r2SCAN predicts that a Zn atom (neighbours O at 1.98, 2.05, 2.09 and 2.33 Å; H at 1.74 Å; nearest metal In at 3.10 Å; 1.74 Å from the defect) at interstitial H (charge -1; as H on metal; nearest metals Zn at 1.7 Å, In at 2.0 Å, Zn at 2.1 Å, Ga at 2.7 Å and Ga at 3.4 Å) in a-InGaZnO<sub>4</sub> (cooling rate 270 K/ps) (remark: such values missed their lab check; a learned potential made the glass; usually not the lowest form at this charge; the sign means little, as η is near 1) has a ⁶⁷Zn quadrupolar coupling constant C_Q of -19.8 MHz and a quadrupolar asymmetry of 0.97.